[rev-vdW-DF2] O3 on Ru(0001) + 1.9 chd/nm² precoverage, 1.59 nm² cell, chd: 1,3-cyclohexadiene (remark: includes a transfer of charge that depends on the cell, and is probably overstated; an adsorbed state may be short-lived; only a state on top of the layer, and a chemisorbed one may have been missed; it may split as it lands): d_max(O-O) within the adsorbate = 1.35 Å